Simulation summary

1. substrate-free HfO₂ film 6 cation layers thick, cut parallel to the (010) plane of the monoclinic P21/c crystal, with 1 HF taken up on each face per 26 Å² cell: HSE06 on r2SCAN+rVV10 geometries (remark: not checked against measurements; sensitive to the arrangement of H) magnitude of the vacuum-level step across the film 0.00 eV, change in ionization potential relative to the bare film (from the bulk VBM, averaged over both surfaces) -0.39 eV
2. substrate-free Hf₀.₅Zr₀.₅O₂ film 6 cation layers thick, cut parallel to the (010) plane of the monoclinic P21/c crystal, Hf and Zr in alternate planes, with 3 H2O taken up on each face per 27 Å² cell: PBEsol on r2SCAN+rVV10 geometries (remark: not checked against measurements; some molecules are loosely bound and turn easily; sensitive to the arrangement of H) magnitude of the vacuum-level step across the film 0.06 eV
3. substrate-free ZrO₂ film 8 cation layers thick, cut parallel to the (1̄01) plane of the monoclinic P21/c crystal, with 2 H2O taken up on each face per 35 Å² cell: PBEsol on r2SCAN+rVV10 geometries (remark: not checked against measurements; sensitive to the arrangement of H) magnitude of the vacuum-level step across the film 0.00 eV